Simulation summary

Formula, Space group, Case, Theory, Remark, Formation energy [eV]
BiYMg2O6, R3, "neutral antisite Y on the Mg sublattice (YMg) (site 1 of 2), 40 atoms per supercell, pure elements as reference", r²SCAN, -, -1.81
Bi3Pd12Zr, P4/mmm, "neutral Kr interstitial (Kr_i), 32 atoms per supercell, pure elements as reference", HSE06, doubtful: it includes the strain energy of another functional's geometry, 6.18
ZnBaCl4, Pbcn, "neutral interstitial Cl (Cl_i), 24 atoms per supercell, pure elements as reference", r2SCAN+D4, doubtful: it includes the strain energy of another functional's geometry, 0.71
B2 InY, Pm-3m, "neutral C interstitial (C_i), supercell size: 32 atoms, chemical potential limit: Y-rich", PBEsol, -, 0.57
Cu3Au4, I4/mmm, "neutral vacant Cu site (VCu) (13-fold site), supercell size: 35 atoms, chemical potential limit: Cu-rich", HSE06, doubtful: it includes the strain energy of another functional's geometry, 0.62
CoLa2Si, R3m, "neutral interstitial Si (Si_i), 28 atoms per supercell, pure elements as reference", r2SCAN+SOC, doubtful: it includes the strain energy of another functional's geometry, -0.92
stannite InMn2CuSe4, -, "neutral antisite Cu on the Mn sublattice (CuMn), 32 atoms per supercell, pure elements as reference", MACE-MPA-0 (machine-learned potential), -, 0.21
HfNiZn11, P-1, "neutral Zn vacancy (next to 1 Hf, 1 Ni and 12 Zn), 26-atom cell, from the pure elements", r²SCAN, -, 1.14
SnGa6AgCa2, P-4m2, "neutral antisite Sn on the Ca sublattice (SnCa), 30 atoms per supercell, pure elements as reference", HSE06, doubtful: it includes the strain energy of another functional's geometry, 2.60
AlCuSc2, P4/mmm, "neutral vacant Cu site (VCu), 32 atoms per supercell, pure elements as reference", r²SCAN, -, 1.18
VMnTlCl6, P312, "neutral Cu interstitial (Cu_i), 27 atoms per supercell, pure elements as reference", LDA, doubtful: it includes the strain energy of another functional's geometry, 0.61
ZnAu3Sc2Mg2, P-4m2, "neutral vacant Au site (VAu) (site 3 of 3), 32 atoms per supercell, pure elements as reference", r²SCAN, -, 2.12
ZrHf2S4Te2, P-3m1, "neutral antisite Te on the S sublattice (TeS) (next to 3 Hf), 36 atoms per supercell, pure elements as reference", vdW-DF, doubtful: it includes the strain energy of another functional's geometry, 1.95
HCrO2, Cc, "neutral O vacancy (site 1 of 2), 32-atom cell, from the pure elements", r²SCAN, -, 4.46
Au4SrSb, F-43m, "neutral antisite Sb on the Au sublattice (SbAu), 24 atoms per supercell, pure elements as reference", LAK, doubtful: it includes the strain energy of another functional's geometry, 1.13
CdHg2S2Se, C2, "neutral Se vacancy, 24-atom cell, from the pure elements", LDA, doubtful: it includes the strain energy of another functional's geometry, 1.33
Rh3Al4, R-3m, "neutral Al vacancy (13-fold site), 28-atom cell, Rh-rich", r2SCAN+SOC, doubtful: it includes the strain energy of another functional's geometry, 1.63
LaPtAs, P63/mmc, "neutral As vacancy, 36-atom cell, from the pure elements", r²SCAN, -, 3.50
HfPdSi, Pnma, "neutral H interstitial, 24-atom cell, from the pure elements", LDA, doubtful: it includes the strain energy of another functional's geometry, -0.08
SnIrRuTi, I-4m2, "neutral antisite Ir on the Ru sublattice (IrRu), 32 atoms per supercell, pure elements as reference", HSE06, doubtful: it includes the strain energy of another functional's geometry, -0.14
SnSTe, R3m, "neutral vacant S site (VS) (site 1 of 2), 24 atoms per supercell, pure elements as reference", r²SCAN, -, 1.45
Mo4S2Se5Te, P3m1, "neutral antisite Mo on the Se sublattice (MoSe) (site 3 of 5), 36 atoms per supercell, pure elements as reference", LDA, doubtful: it includes the strain energy of another functional's geometry, 4.83
Ga3AlN3P, P3m1, "neutral Ga vacancy (site 4 of 6), 48-atom cell, from the pure elements", r2SCAN+D4, -, 6.02
Sn5Ge10Si, P3m1, "neutral vacant Sn site (VSn) (site 4 of 5), 48 atoms per supercell, pure elements as reference", SG4, doubtful: it includes the strain energy of another functional's geometry, 1.70